Computed values

Ag3HfF7 in R3m, no. 160 | r2SCAN meta-GGA | ΔE_f: -2.5 eV/atom
LuMn6Se8 in Fm-3m, +1% uniaxial strain along [111] | PBEsol+DMFT (remark: not the ground state) | largest persistent d-electron local moment in the paramagnet: 4.264 Bohr magnetons | largest equal-time local magnetic moment of any d shell: 4.330 Bohr magnetons
InScPt2Ga2 in P-3m1, no. 164 | PET-MAD-S 1.6 (machine-learned potential) | ΔE_f: -0.8 eV/atom
Ru5NiCu4 in P3m1, no. 156 | DFT (PBEsol) | ΔE_f: 0.2 eV/atom
Te2I in C2/m, no. 12, +2.25% shear strain between [001] and [010] | HSE06+D3 | calculated electronic band gap: 1.0 eV; vs observed: unstrained Te2I (phase not stated): band gap = 0.69 eV (single crystal, thermal gap from conductivity, electrical conductivity vs temperature)
CuCd2AlTe4 in I-42m, no. 121 | HSE06 hybrid DFT | K_0: 44 GPa
G-phase MnAl12 | r²SCAN+rVV10 | cell volume per atom: 16 A^3/atom
Cu2CrGaO4 in P-3m1, no. 164, spins up-up-down | r²SCANh | magnetization M: 0.1 μB/atom